First-principles data

| Compound | System | Functional | Remark | Energy of the Γ valley above the CBM (undoped) [eV] | Change from undoped to doped in the band-edge-referenced energy of the conduction valley at k = 0 [eV] | Position of the conduction band's Δ minimum (k = 0.81 ΓX) with respect to E$_{c}$ before doping [eV] | Change in E$_{valley}$ − E$_{c}$ on doping for the conduction valley at k = 0.81 ΓX [eV] |
|---|---|---|---|---|---|---|---|
| bulk Ge (Fd-3m) containing Tl_Ge defects at a site fraction of 0.781% (3.4×10²⁰ cm⁻³) | periodic array of neutral dopants, at the undoped r2SCAN lattice, no spin-orbit coupling, conduction band edge taken at L | LAK on r2SCAN geometries | not checked against measurements | 0.032 | -0.005 | 0.300 | 0.002 |